At the DFT-r2SCAN level, aluminum (Al) in Fm-3m, No. 225 ((111)[11-2] shear at a constant hydrostatic pressure of 8 GPa, other stress components relaxed, stress and strain relative to the hydrostatic state) shows a volume change (at 1.4% shear strain) of 0.0 %, a volume change (at 3.5% shear strain) of 0.1 %, a volume change (at 7% shear strain) of 0.3 %, a volume change (at 10.5% shear strain) of 0.5 % and a volume change (at 14% shear strain) of 0.8 %. At the DFT-r2SCAN level, silicon carbide (SiC) in P63mc, No. 186 (4H, (10-10)[0001] shear, all other stress components relaxed) shows a volume change (at 1.4% shear strain) of 0.0 %, a volume change (at 3.5% shear strain) of 0.0 %, a volume change (at 7% shear strain) of 0.0 %, a volume change (at 10.5% shear strain) of -0.1 %, a volume change (at 14% shear strain) of -0.1 % and a volume change (at 17.5% shear strain) of -0.2 %. According to DFT-r2SCAN, silicon dioxide (SiO2) in P3121, No. 152 (α-quartz-type, under isotropic tensile stress) (remark: the structure may change to another form before the highest stress) has a volume change (at 4% mean linear strain) of 12.5 %, a volume change (at 4.2% mean linear strain) of 13.3 %, a volume change (at 4.5% mean linear strain) of 14.1 %, a volume change (at 5% mean linear strain) of 15.8 %, a volume change (at 6% mean linear strain) of 19.1 % and a volume change (at 8% mean linear strain) of 26.0 %. At the DFT-r2SCAN level, gallium(III) nitride (GaN) in P63mc, No. 186 (wurtzite phase, under pure shear stress on the (10-10) plane in the [0001] direction) shows a volume change (at 1.4% shear strain) of 0.0 %, a volume change (at 3.5% shear strain) of 0.0 %, a volume change (at 7% shear strain) of -0.1 %, a volume change (at 10.5% shear strain) of -0.2 %, a volume change (at 14% shear strain) of -0.4 % and a volume change (at 17.5% shear strain) of -0.6 %. At the DFT-r2SCAN level, tantalum mononitride (TaN) in P-6m2, No. 187 (WC prototype, tensile loading in the [2-1-10] direction at a fixed negative pressure of magnitude 2 GPa, other stresses relaxed, stress and strain referenced to the hydrostatic state) shows a volume change (at 30% tensile strain) of 12.7 %. According to DFT-r2SCAN, gallium(III) arsenide (GaAs) in F-43m, No. 216 (under uniaxial strain perpendicular to (111), in-plane lattice parameters fixed) has a volume change (at 1.2% tensile strain) of 1.2 %, a volume change (at 3% tensile strain) of 3.0 %, a volume change (at 6% tensile strain) of 6.0 %, a volume change (at 9% tensile strain) of 9.0 % and a volume change (at 12% tensile strain) of 12.0 %. According to DFT-r2SCAN, nickel monoaluminide (NiAl) in Pm-3m, No. 221 ([111] tensile test at a constant confining pressure of 8 GPa, other stresses relaxed, stress and strain measured from the hydrostatically compressed state) has a volume change (at 1% tensile strain) of 0.6 %, a volume change (at 2.5% tensile strain) of 1.4 %, a volume change (at 5% tensile strain) of 2.9 %, a volume change (at 7.5% tensile strain) of 4.3 %, a volume change (at 10% tensile strain) of 5.5 % and a volume change (at 12.5% tensile strain) of 6.8 %. At the DFT-r2SCAN level, LiTaO3 in R3c (LiNbO3-type structure, in shear on (0001) along [2-1-10], other stresses relaxed) shows a volume change (at 15.8% shear strain) of 4.1 % and a volume change (at 17.5% shear strain) of 5.6 %. At the DFT-r2SCAN level, an ordered alloy with Cd substituting for 1 of 8 Al atoms in aluminum nitride (AlN) in P63mc, No. 186 (hexagonal wurtzite, P3m1-symmetric Al7CdN8 cell with no net charge, shear deformation in the (10-10)[-12-10] system, otherwise stress-free) shows a volume change (at 1.4% shear strain) of 0.0 %, a volume change (at 3.5% shear strain) of 0.0 %, a volume change (at 7% shear strain) of -0.1 %, a volume change (at 10.5% shear strain) of -0.3 %, a volume change (at 14% shear strain) of -0.7 % and a volume change (at 17.5% shear strain) of -1.2 %. At the DFT-r2SCAN level, Mo in Im-3m (in shear on (001) along [100], other stresses relaxed) shows a volume change (at 1.4% shear strain) of 0.0 %, a volume change (at 3.5% shear strain) of 0.1 %, a volume change (at 7% shear strain) of 0.2 %, a volume change (at 10.5% shear strain) of 0.5 %, a volume change (at 14% shear strain) of 0.9 % and a volume change (at 17.5% shear strain) of 1.4 %. At the DFT-r2SCAN level, calcium fluoride (CaF2) in Fm-3m, No. 225 (CaF2 prototype, tensile axis ∥ [110], all other σij = 0) (remark: past the first instability in r2SCAN) shows a volume change (at 27.5% tensile strain) of 17.3 %, a volume change (at 30% tensile strain) of 19.4 % and a volume change (at 32.5% tensile strain) of 21.5 %. At the DFT-r2SCAN level, silicon (Si) in Fd-3m, No. 227 (stretched equally in all directions within (111), thickness unconstrained) shows a volume change (at 0.8% biaxial strain) of 1.3 %, a volume change (at 2% biaxial strain) of 3.2 %, a volume change (at 4% biaxial strain) of 6.6 %, a volume change (at 6% biaxial strain) of 10.1 %, a volume change (at 8% biaxial strain) of 13.7 % and a volume change (at 10% biaxial strain) of 17.4 %. At the DFT-r2SCAN level, titanium disilicide (TiSi2) in Fddd, No. 70 (C54, lattice parameters b < a < c, under purely uniaxial tensile stress in the [001] direction) shows a volume change (at 1% tensile strain) of 0.7 %, a volume change (at 2.5% tensile strain) of 1.8 %, a volume change (at 5% tensile strain) of 3.5 % and a volume change (at 7.5% tensile strain) of 5.4 %. According to DFT-r2SCAN, Cu in Fm-3m (in tension along [111], other stresses relaxed) has a volume change (at 1% tensile strain) of 0.5 %, a volume change (at 2.5% tensile strain) of 1.3 %, a volume change (at 5% tensile strain) of 2.7 %, a volume change (at 7.5% tensile strain) of 4.3 % and a volume change (at 10% tensile strain) of 6.0 %. According to DFT-r2SCAN, hafnia (HfO2) in P21/c, No. 14 (baddeleyite, a < b < c, β = 100°, uniaxial strain perpendicular to (100), transverse lattice vectors fixed) (remark: past the peak, where the crystal may have given way; past the first instability in r2SCAN) has a volume change (at 12.8% tensile strain) of 12.8 %. At the DFT-r2SCAN level, cobalt disilicide (CoSi2) in Fm-3m, No. 225 (CaF2 structure, [100] tensile test at a constant negative hydrostatic pressure of magnitude 2 GPa, other stresses relaxed, stress and strain zeroed at that pressure) (remark: run without spin, though a magnetic state lies lower at the highest stress) shows a volume change (at 1% tensile strain) of 0.2 %, a volume change (at 2.5% tensile strain) of 0.6 %, a volume change (at 5% tensile strain) of 1.2 %, a volume change (at 7.5% tensile strain) of 1.9 %, a volume change (at 10% tensile strain) of 2.6 % and a volume change (at 12.5% tensile strain) of 3.3 %. According to DFT-r2SCAN, InP in F-43m (in uniaxial strain normal to (100), lateral lattice held) has a volume change (at 1.2% tensile strain) of 1.2 %, a volume change (at 3% tensile strain) of 3.0 %, a volume change (at 6% tensile strain) of 6.0 %, a volume change (at 9% tensile strain) of 9.0 %, a volume change (at 12% tensile strain) of 12.0 % and a volume change (at 15% tensile strain) of 15.0 %. According to DFT-r2SCAN, molybdenum disilicide (MoSi2) in I4/mmm, No. 139 (C11b, (001) biaxial tension, in-plane ε1 = ε2, out-of-plane σ3 = 0) has a volume change (at 12% biaxial strain) of 21.6 %, a volume change (at 14% biaxial strain) of 25.0 %, a volume change (at 16% biaxial strain) of 28.4 % and a volume change (at 18% biaxial strain) of 31.7 %. According to DFT-r2SCAN, scandium trialuminide (Al3Sc) in Pm-3m, No. 221 (L1_2 phase, under uniaxial tensile stress along [100]) (remark: past the first instability in r2SCAN) has a volume change (at 30% tensile strain) of 21.5 %, a volume change (at 32.5% tensile strain) of 23.3 % and a volume change (at 35% tensile strain) of 24.9 %. At the DFT-r2SCAN level, nickel monosilicide (NiSi) in Pnma, No. 62 (MnP prototype, b < a < c setting, isotropic in-plane tensile strain in (100), perpendicular direction free to relax) shows a volume change (at 0.8% biaxial strain) of 0.9 %, a volume change (at 2% biaxial strain) of 2.2 %, a volume change (at 4% biaxial strain) of 4.6 %, a volume change (at 5% biaxial strain) of 5.9 %, a volume change (at 6% biaxial strain) of 6.9 % and a volume change (at 6.7% biaxial strain) of 7.6 %. At the DFT-r2SCAN level, aluminum oxide (Al2O3) in R-3c, No. 167 (corundum structure, uniaxial tension along [10-10], all other stress components relaxed) shows a volume change (at 10.8% tensile strain) of 6.0 % and a volume change (at 12.5% tensile strain) of 7.0 %. According to DFT-r2SCAN, silicon nitride (Si3N4) in P63/m, No. 176 (β-Si3N4 structure, uniaxial compression along [2-1-10], all other stress components relaxed) (remark: the structure may change to another form before the highest stress; past the peak, where the crystal may have given way) has a volume change (at 26% compressive strain) of -17.4 %. According to DFT-r2SCAN, titanium (Ti) in P63/mmc, No. 194 (shear plane (0001), shear direction [2-1-10], remaining stresses zero) (remark: in r2SCAN the structure is unstable, or nearly so, even before it's strained) has a volume change (at 21% shear strain) of -0.4 %. According to DFT-r2SCAN, Ru in P63/mmc (under a constant hydrostatic pressure of 4 GPa, in tension along [0001], other stresses relaxed, stress and strain counted from the hydrostatic state) has a volume change (at 1% tensile strain) of 0.5 %, a volume change (at 2.5% tensile strain) of 1.4 %, a volume change (at 5% tensile strain) of 2.9 % and a volume change (at 7.5% tensile strain) of 4.6 %. According to DFT-r2SCAN, TiN in Fm-3m (under a constant hydrostatic pressure of 4 GPa, in tension along [111], other stresses relaxed, stress and strain counted from the hydrostatic state) (remark: past the first instability in r2SCAN) has a volume change (at 32.5% tensile strain) of 21.9 %, a volume change (at 35% tensile strain) of 24.0 %, a volume change (at 37.5% tensile strain) of 26.0 %, a volume change (at 40% tensile strain) of 28.0 %, a volume change (at 42.5% tensile strain) of 29.8 % and a volume change (at 45% tensile strain) of 31.5 %. At the DFT-r2SCAN level, WSi2 in I4/mmm (C11b structure, in uniaxial strain normal to (001), lateral lattice held) (remark: past the first instability in r2SCAN) shows a volume change (at 12% tensile strain) of 12.0 %, a volume change (at 15% tensile strain) of 15.0 %, a volume change (at 18% tensile strain) of 18.0 % and a volume change (at 21% tensile strain) of 21.0 %. At the DFT-r2SCAN level, ruthenium aluminide (RuAl) in Pm-3m, No. 221 (under [111] uniaxial tensile stress) (remark: run without spin, though a magnetic state lies lower at the highest stress; past the first instability in r2SCAN) shows a volume change (at 15% tensile strain) of 6.8 %, a volume change (at 17.5% tensile strain) of 7.7 %, a volume change (at 20% tensile strain) of 8.6 %, a volume change (at 22.5% tensile strain) of 9.4 %, a volume change (at 25% tensile strain) of 10.3 % and a volume change (at 27.5% tensile strain) of 11.2 %. According to DFT-r2SCAN, C in Fd-3m (in shear on (111) along [1-10], other stresses relaxed) has a volume change (at 21% shear strain) of 1.3 %, a volume change (at 24.5% shear strain) of 1.8 %, a volume change (at 28% shear strain) of 2.2 %, a volume change (at 29% shear strain) of 2.4 %, a volume change (at 29.8% shear strain) of 2.5 % and a volume change (at 30.6% shear strain) of 2.8 %. At the DFT-r2SCAN level, zinc(II) oxide (ZnO) in P63mc, No. 186 (wurtzite phase, under pure shear stress on the (10-10) plane in the [0001] direction) shows a volume change (at 21% shear strain) of -2.0 %, a volume change (at 24.5% shear strain) of -2.7 % and a volume change (at 28% shear strain) of -3.6 %. According to DFT-r2SCAN, tungsten (W) in Im-3m, No. 229 (stretched equally in all directions within (110), thickness unconstrained) has a volume change (at 0.8% biaxial strain) of 1.0 %, a volume change (at 2% biaxial strain) of 2.4 %, a volume change (at 4% biaxial strain) of 4.6 %, a volume change (at 6% biaxial strain) of 6.8 % and a volume change (at 8% biaxial strain) of 8.7 %. At the DFT-r2SCAN level, Ga2O3 in C2/m (β-gallia-type structure, axes b < c < a, β = 104°, in shear on (100) along [00-1], other stresses relaxed) shows a volume change (at 21% shear strain) of 1.1 % and a volume change (at 21.9% shear strain) of 1.5 %. At the DFT-r2SCAN level, Rh in Fm-3m (under a constant hydrostatic pressure of 8 GPa, in tension along [111], other stresses relaxed, stress and strain counted from the hydrostatic state) (remark: run without spin, though a magnetic state lies lower at the highest stress; past the first instability in r2SCAN) shows a volume change (at 25% tensile strain) of 16.6 % and a volume change (at 27.5% tensile strain) of 18.3 %.